When CH3CHF2 → CH3CF2 + H (gas phase) (parent molecule: 1,1-difluoroethane) is calculated with CCSD(T)//ωB97X-D3(BJ) (remark: not checked against measurements), the BDE at 0 K is 4.29 eV.